Computed values

bare 4H-SiC(11-20), surface C atom (bonded to 3 Si, and to C of the adsorbate; 0.1 Å above the adsorbate-free surface's top heavy atom) beside intact adsorbed pyridine, areal coverage of 0.93 per square nanometer
functional: r2SCAN+rVV10
smallest bonded C–Si distance: 1.85 Å
distance from C to its farthest bonded Si neighbor: 1.99 Å
C–C bond distance to the adsorbed species: 1.63 Å